Simulation summary

## Ag2AlS3 in Imm2
r2SCAN results
worst-axis ρ0λ: 72.4 ×10⁻¹⁶ Ω m²

## Cu2Ge in I4/mmm, #139
r2SCAN results
remark: elastically unstable
elastic tensor component C11: 119 GPa
elastic tensor component C12: 129 GPa
elastic tensor component C13: 106 GPa
elastic tensor component C33: 246 GPa
elastic tensor component C44: 63.2 GPa
elastic tensor component C66: 26.2 GPa

## RbSrMoF6 in Imma
r2SCAN+U results
E_above_hull: 45 meV/atom
crystal density: 3.95 g/cm^3

## Rb2KLaBr6 in P21/c
r2SCAN + SOC results
magnitude of the valence-band spin splitting: 0.00 meV
valence-band linear Rashba/Dresselhaus spin-splitting coefficient: 0.00 eV Å
CB spin splitting: 0.00 meV
spin-splitting strength α in the conduction band: 0.00 eV Å